DFT results

At the DFT-HSE06 level, RuRh4Al5 (P4/mmm) (remark: without LO-TO splitting) shows a maximum zone-center phonon frequency (no LO-TO splitting) of 428 cm-1.
At the DFT-HSE06 level, tetragonal ordered Sr2Zn0.5Mg0.5 (P4/mmm) (remark: without LO-TO splitting) shows a maximum zone-center phonon frequency (no LO-TO splitting) of 165 cm-1.
According to MACE-MPA-0 (machine-learned potential), tetragonal PtRhSc2 (P4/mmm) (remark: without LO-TO splitting) has a maximum zone-center phonon frequency (no LO-TO splitting) of 260 cm-1.
According to rVV10, monoclinic ordered ZrS0.5SeTe0.5 (Pm) (remark: without LO-TO splitting) has a maximum zone-center phonon frequency (no LO-TO splitting) of 283 cm-1.
According to r2SCAN+D3(BJ)-ATM, SrMgO2 (P3121) (on the lattice of BaMgO2) (remark: without LO-TO splitting) has a maximum zone-center phonon frequency (no LO-TO splitting) of 579 cm-1.
At the rVV10 level, K2Ga2S3Te (P3m1) (at 1 GPa) (remark: without LO-TO splitting) shows a maximum zone-center phonon frequency (no LO-TO splitting) of 272 cm-1.
At the DFT (LDA) level, tetragonal AgGa2LiS4 (I-42m) (+2.4% (001) biaxial strain) (remark: without LO-TO splitting) shows a maximum zone-center phonon frequency (no LO-TO splitting) of 445 cm-1.
At the DFT-r2SCAN level, orthorhombic O4SnSr2 (Cmce) (P = 10 GPa) (remark: without LO-TO splitting) shows a maximum zone-center phonon frequency (no LO-TO splitting) of 860 cm-1.
According to HSE03, Mg6AgSn (P4/mmm) (remark: without LO-TO splitting) has a maximum zone-center phonon frequency (no LO-TO splitting) of 263 cm-1.
According to PET-OMAD-S (machine-learned potential), Y2PtAu (Amm2) (remark: without LO-TO splitting) has a maximum zone-center phonon frequency (no LO-TO splitting) of 177 cm-1.
According to DFT-r2SCAN, trigonal AlGa2PSb2 (P3m1) ((10-10) plane strained biaxially by +2%, remaining dimensions unchanged) (remark: without LO-TO splitting) has a maximum zone-center phonon frequency (no LO-TO splitting) of 334 cm-1.
According to AM05, tetragonal AgInSn2 (P4/mmm) (shear strain of +4.5% between the [100] and [001] directions) (remark: without LO-TO splitting) has a maximum zone-center phonon frequency (no LO-TO splitting) of 118 cm-1.
At the DFT-HSE06 level, rhombohedral La2MnSn (R3m) (remark: not the ground state; without LO-TO splitting) shows a maximum zone-center phonon frequency (no LO-TO splitting) of 195 cm-1.
At the rVV10 level, triclinic As4O7 (P-1) (remark: without LO-TO splitting) shows a maximum zone-center phonon frequency (no LO-TO splitting) of 732 cm-1.
At the DFT-r2SCAN level, rhombohedral O8PbRb2Se2 (R-3m) (remark: without LO-TO splitting) shows a maximum zone-center phonon frequency (no LO-TO splitting) of 905 cm-1.
According to DFT-r2SCAN, orthorhombic MgN4NiTh2 (Pmm2) (remark: without LO-TO splitting) has a maximum zone-center phonon frequency (no LO-TO splitting) of 601 cm-1.
At the DFT-HSE06 level, tetragonal ordered CdSe0.5Te0.5 (I-42d) (P = 1.5 GPa) (remark: without LO-TO splitting) shows a maximum zone-center phonon frequency (no LO-TO splitting) of 188 cm-1.
According to DFT-r2SCAN, monoclinic Cu2GeSTe3Zn (Cm) (remark: without LO-TO splitting) has a maximum zone-center phonon frequency (no LO-TO splitting) of 301 cm-1.
At the DFT-r2SCAN level, AlB2-type B2Sc (uniaxial strain ε = -1.5% along [0001]) (remark: without LO-TO splitting) shows a maximum zone-center phonon frequency (no LO-TO splitting) of 767 cm-1.
According to HISS, cubic CoGaRuZr (F-43m) (remark: without LO-TO splitting) has a maximum zone-center phonon frequency (no LO-TO splitting) of 252 cm-1.
At the r2SCAN+D3(BJ) level, Hf3S3Se2Te (P3m1) (+2.25% biaxial strain in the (0001) plane, other dimensions held) (remark: without LO-TO splitting) shows a maximum zone-center phonon frequency (no LO-TO splitting) of 303 cm-1.
According to DFT-r2SCAN, trigonal Co2InPdSb (P3m1) (remark: without LO-TO splitting) has a maximum zone-center phonon frequency (no LO-TO splitting) of 285 cm-1.
At the PET-OMAD-S+D3(BJ) (machine-learned potential) level, WSeCl4 (P-1) (on the lattice of WSCl4) (remark: without LO-TO splitting) shows a maximum zone-center phonon frequency (no LO-TO splitting) of 388 cm-1.
According to GFN1-xTB (tight binding), hexagonal ordered W0.5Mo0.5S2 (P-6m2) (remark: doubtful: it relaxed to a cell whose proportions differ from the given one's by over 8%; without LO-TO splitting) has a maximum zone-center phonon frequency (no LO-TO splitting) of 445 cm-1.
At the PET-MAD-S 1.6 (machine-learned potential) level, AgAt (F-43m) (remark: without LO-TO splitting) shows a maximum zone-center phonon frequency (no LO-TO splitting) of 88 cm-1.
At the HISS level, tetragonal Fe2LuSi2 (I4/mmm) (remark: without LO-TO splitting) shows a maximum zone-center phonon frequency (no LO-TO splitting) of 476 cm-1.
At the HSE06+D3 level, HfPtSSe3 (P3m1) (+1.5% biaxial strain in the (0001) plane) (remark: without LO-TO splitting) shows a maximum zone-center phonon frequency (no LO-TO splitting) of 303 cm-1.
At the PET-MAD-S 1.6 (machine-learned potential) level, tetragonal Cu8NiPt (P4/m) ((001) plane strained biaxially by +1.6%, remaining dimensions unchanged) (remark: without LO-TO splitting) shows a maximum zone-center phonon frequency (no LO-TO splitting) of 226 cm-1.
At the DFT-PBEsol level, hexagonal BaGaPt (P63/mmc) (remark: without LO-TO splitting) shows a maximum zone-center phonon frequency (no LO-TO splitting) of 192 cm-1.
According to DFT-HSE06, tetragonal CCrFe2Sn (P4/mmm) (uniaxial strain ε = -3% along [001]) (remark: doubtful; without LO-TO splitting) has a maximum zone-center phonon frequency (no LO-TO splitting) of 619 cm-1.
At the DFT-r2SCAN level, orthorhombic Mg5OSe4 (Immm) (remark: without LO-TO splitting) shows a maximum zone-center phonon frequency (no LO-TO splitting) of 385 cm-1.
According to HISS, tetragonal AgPd5Se (P4/mmm) (remark: without LO-TO splitting) has a maximum zone-center phonon frequency (no LO-TO splitting) of 221 cm-1.